Within r²SCAN+rVV10, an isolated Mo adatom on W(110) with 25% Pd in the top layer (remark: the added element's arrangement is assumed) is found to have a minimum adatom–W distance at the TS of the lowest-barrier hop of 2.29 angstrom, a vertical distance above the clean surface's outermost atom at the saddle of the minimum-barrier hop of 1.78 angstrom, a Bader charge at the saddle point for the most favorable hop of 0.17 e and an adatom spin moment magnitude (Hirshfeld) at the lowest-barrier hopping saddle point of 0.77 μB.